Compound, Symmetry, System, Theory, Remark, Result
a-SiO2 with 4.1 surface OH sites per nm², -, "band of the bend of OH bonded to Si (the lower in wavenumber of 2 such; one mode per cell) at the reacting site before the step O-H* + O-Hf(C5H5)(NMe2)2* → (O)2Hf(C5H5)(NMe2)* + HNMe2 (earlier: HfCp(NMe2)3 binds at O-H and loses NMe2 as HNMe2), computational cell 1.5 nm² in area", r2SCAN+rVV10, "not checked against measurements; one small patch, and a learned potential made the glass", infrared band strength per cell for out-of-plane polarisation 3.6 km/mol
exchange reaction Ti(CH3)Cl3(g) + Al(CH3)3(g) → Ti(CH3)2Cl2(g) + Al(CH3)2Cl(g), -, -, PW6B95-D3(BJ)//ωB97X-D3(BJ), not checked against measurements, enthalpy of reaction at 298 K 3.8 kJ mol⁻¹
amorphous InGaZnO4 of low density (5.24 g/cm³), -, metal with a share of the trapped electrons at an O vacancy holding one H (charge -1; with two electrons trapped on metals), r2SCAN ΔSCF, "not checked against measurements; a learned potential made the glass; without the cell's charged background, about 0.2 eV higher per unit of positive charge; some sites may ionize in a larger cell; most sites are probably less stable than at charge +1", average Ga 2p chemical shift at 7 gallium sites from the mean gallium binding energy in the defect-free film -0.52 eV; lowest Ga 2p binding energy shift among 7 Ga sites with respect to the Ga average in the defect-free film -0.80 eV; Ga 2p BE shift vs. the defect-free film's Ga mean (highest of 7 sites occupied by Ga) -0.03 eV; average Zn 2p chemical shift at 8 zinc sites from the mean zinc binding energy in the defect-free film 0.06 eV; lowest Zn 2p binding energy shift among 8 Zn sites with respect to the Zn average in the defect-free film -0.43 eV; Zn 2p BE shift vs. the defect-free film's Zn mean (highest of 8 sites occupied by Zn) 0.62 eV
InGaZnO4 (space group R3m) with 6.25% Y substitution on the Ga sublattice (7.7×10²⁰ cm⁻³), -, "crystal with separate Ga and Zn layers, neutral dopants in a periodic supercell, undoped r2SCAN lattice parameters, without SOC", LAK on r2SCAN geometries, not checked against measurements, calculated energy gap of the pure host crystal 1.978 eV; calculated lowest unoccupied minus highest occupied band energy in the doped supercell over the k-point set 2.049 eV
amorphous HfO2 with 6.7 OH per nm², -, "surface Hf atom (bonded to 7 O; 2.5 Å below the adsorbate-free surface's top heavy atom) beside reacted HCl (split into Cl (on Hf) and H (on O)), coverage 0.84 per nm²", r2SCAN ΔSCF on r2SCAN+rVV10 geometries, "its lab check passed, but had no case like this; one small patch, and a learned potential made the glass; its calibration, in a metal, may not carry over; other products may be lower; less sure for a transition metal in a compound", "Hf 4f7/2 core-level binding energy (CLBE, from the surface's pre-adsorption vacuum level, aligned to one measured peak) 21.14 eV"
"Si(100)-(2×1), with one H on each dimer atom", -, "band of the Si-H stretch of SiH bonded to three Si (2 modes per cell) at the reacting site after the step Si-H* + Hf(NEtMe)4 → Si-Hf(NEtMe)3* + HNEtMe, 1.2 nm² cell", GGA-PBEsol, not checked against measurements; the product may have lower forms, infrared band strength per cell for out-of-plane polarisation 22 km/mol
MeOH adsorbed on β-Si3N4(0001) with 6.0 NH2 and 6.0 NH per nm², -, "coverage 0.67 per nm², intact", r2SCAN+rVV10, -, "O-H(ads)···N hydrogen bond length (shortest, H···N) 1.84 Å; largest change in O-H bond length on adsorption 0.028 Å; largest change in C-O bond length on adsorption -0.006 Å; largest change in C-H bond length on adsorption 0.002 Å"
4H-SiC, P63mc, "Ga on C's site, 4H polytype, hexagonal (h) C site, charge -1, no free-carrier scattering, averaged over directions", r2SCAN + T-matrix and Boltzmann transport, this method missed its lab check on dopants that give free carriers; the defect's scattering is probably a little low, critical defect concentration for a 10% drop in κL at 300 K 2.2e+18 cm⁻³; critical defect concentration for a 50% drop in κL at 300 K 5.4e+19 cm⁻³
reaction Ti(CH3CH(CH3)O)4* → Ti(CH3CH(CH3)O)3* + CH3CH(CH3)O* on Si-terminated C54-TiSi2(111), -, -, optB88-vdW//rev-vdW-DF2, the same calculation in rev-vdW-DF2 missed its lab check, "activation barrier relative to the adsorbed reactant 1.34 eV; apparent activation barrier, referenced to the gas-phase reactant -0.73 eV"
amorphous ternary oxide containing indium and gallium in a mole ratio of 3 to 1, -, "O atom (of a hydroxyl; neighbours Ga at 1.92 Å (which has 4 O), Ga at 2.22 Å (5 O), In at 2.47 Å (4 O); H at 0.969 Å; 0.97 Å from the defect) at interstitial H (charge -1; as a hydroxyl; nearest metals Ga at 2.4 Å, Ga at 2.5 Å, In at 2.7 Å, Ga at 2.8 Å and In at 3.0 Å)", LAK ΔSCF on r2SCAN geometries, "a learned potential made the glass; it may ionize in a larger cell; metals trap two of the electrons, and in HSE06 such forms are almost never as stable as charge +1; includes a lasting rearrangement of the glass; without the cell's charged background, about 0.2 eV higher per unit of positive charge", O 1s XPS binding energy shift vs. the mean over O atoms in the defect-free film 2.09 eV
reaction Ru(CH2CHCHCH)(PhEt)* → Ru(PhEt)* + CH2CHCHCH* on Ru(10-15), -, PhEt: ethylbenzene, rev-vdW-DF2, this method puts whole depositions too far uphill, energy of reaction with all species adsorbed separately -0.05 eV
C + Cr system (two neutral atoms in free space), -, lowest-energy electronic state found, scalar-relativistic r2SCAN, -, HOMO eigenvalue at an interatomic distance of 0.1 Å -4.90 eV; HOMO eigenvalue at an interatomic distance of 0.125 Å -5.00 eV; HOMO eigenvalue at an interatomic distance of 0.15 Å -5.10 eV; HOMO eigenvalue at an interatomic distance of 0.2 Å -5.22 eV; HOMO eigenvalue at an interatomic distance of 0.25 Å -5.30 eV; HOMO eigenvalue at an interatomic distance of 0.3 Å -4.12 eV
fluorinated w-ZnO(10-10) (11.9 F/nm²), -, "ligand transfer F* + BBr3 → Br* + BFBr2, which hands Br to a top Zn atom (originally bonded to 4 F and 1 O), periodic surface cell, 1.34 nm² in area", ωB97M-V//r2SCAN+rVV10, "r2SCAN+rVV10 missed its lab check on barriers; a barrierless path may exist; a higher saddle may lie on the way; much of the barrier may be the way back from a partly reacted state; the barrier may be largely the molecule's release from another site; the surface is metastable, as it has a lower form", "energy barrier from the adsorbed state 0.58 eV; TS energy relative to separated reactants -0.47 eV; barrier for the reverse step, starting from the adsorbed products 1.95 eV; highest overall barrier between any state and a later state, with the desorption step counted 1.02 eV"
α-Al2O3, "R-3c, no. 167", "oxygen–silicon defect pair (O_i–Si_Al), charge +1, atom: Al with 6 O at 1.83 to 2.25 Å, 2.9 Å from the defect", r2SCAN meta-GGA, -, Al Bader charge q (ground state) 2.51 e; Δq_Bader(Al) relative to the pristine bulk 0.00 e
TaN, P-6m2, "randomly placed Cl atoms on N sites, 11.8 per 100 lattice sites, or 24% of the N sites", GGA-PBEsol, "the lattice partly rebuilt itself on relaxing; a cell changed shape, which a film might not allow; not fully relaxed", typical spacing from one chlorine atom to the closest other chlorine atom 2.91 Å; typical nearest-neighbor distance from Cl to N 2.95 Å; typical nearest-neighbor distance from Cl to Ta 2.39 Å; typical spacing from one nitrogen atom to the closest other nitrogen atom 2.90 Å; typical nearest-neighbor distance from N to Ta 2.19 Å; typical spacing from one tantalum atom to the closest other tantalum atom 2.83 Å
gas-phase reaction ZnEt → Zn + Et, -, -, a collision-limit estimate on r2SCAN-D4//PBE0-D3(BJ), not checked against measurements, "maximum possible log10 k∞ at 200 °C, k∞ in s⁻¹ 10.4; maximum possible log10 k∞ at 300 °C, k∞ in s⁻¹ 11.3; maximum possible log10 k∞ at 400 °C, k∞ in s⁻¹ 12.0"
"thermal ALD of Mo on Mo(110) from MoO2Cl2, then CH3OH", -, "doses: 10 Pa for 2 s then 100 Pa for 10 s, with 5 s purges", a mean-field microkinetic model on optB88-vdW//rev-vdW-DF2 (worse than guessing on published processes), "this model missed its lab check; saturation is unsure, as dense layers rebuild the surface; no growth of Mo; that may be false, as this functional puts deposition too far uphill; not yet steady", net growth per cycle of molybdenum at a deposition temperature of 100 °C 0.00 atoms/nm²
elementary step *CH2CH → *C2H2 + *H on the Ni/Si-terminated (010) facet of NiSi in the cell setting with b < a < c, -, -, optB88-vdW//rev-vdW-DF2, the same calculation in rev-vdW-DF2 missed its lab check, activation barrier relative to the adsorbed reactant 0.77 eV
the aqueous equilibrium [Ti(OH)4(H2O)2] + C5H9NO2 ⇌ [Ti(C5H8NO2)(OH)3(H2O)] + 2 H2O, -, "ligand, in any protonation state: L-prolinate", ωB97M-V/SMD//B3LYP-D4 with no outer waters, "not checked against measurements, and ωB97M-V/SMD's mean absolute error on binding constants is 8.1 log units", log K at 25 °C 7.2; standard Gibbs energy of reaction (ΔrG°) at 25 °C -41.3 kJ mol⁻¹
cubic Sc2O3, -, chromium interstitial, r2SCAN with HSE06 band edges, a lower state may be missing; less sure for a partly filled d or f shell; the host's gap may be too narrow, (+1/0) donor level above the valence band 4.66 eV; (+1/0) donor level below the conduction band 1.03 eV
amorphous oxide with a metal composition of In:Ga:Zn = 2:2:1, -, "O atom (bonded to 1 In, 1 Ga and 1 Zn; 3.11 Å from the defect) at interstitial H (charge -1; as H on metal; nearest metals In at 1.7 Å, Ga at 2.5 Å, Ga at 2.6 Å, Zn at 3.2 Å and Ga at 3.3 Å)", HSE06 on r2SCAN geometries, such values missed their lab check; a learned potential made the glass; usually not the lowest form at this charge; includes a lasting rearrangement of the glass, nuclear quadrupole coupling constant C_Q of ¹⁷O 4.73 MHz
clean copper (111) surface, -, "reaction TiBr4 → TiBr3* + Br*, 0.88 nm² surface unit cell, gas-phase pressure of 10 Pa", transition-state theory on optB88-vdW//r2SCAN+rVV10, r2SCAN+rVV10 missed its lab check on sticking probabilities; a lower path may exist; a structure isn't fully relaxed, "activation energy for reaction out of the adsorbed state from the Arrhenius equation at 250 °C 0.13 eV; log10 of the rate constant from the adsorbed state in s⁻¹ at 250 °C 11.3; log10 of the reverse rate constant in s⁻¹ at 250 °C 10.3; log10 of the forward turnover frequency in s⁻¹ at 250 °C, neglecting the reverse reaction 4.1"